Computed values

the NiCo₂FeB₂(1 1 0) surface (Fmm2) (3.6 Å thick film) was studied in PBEsol, where its surface energy equals 2.78 J/m².
The (100) surface of HfZrO4 (Pmmn) (5.3 Å film) was studied in LDA, where its surface energy equals 2.05 J/m².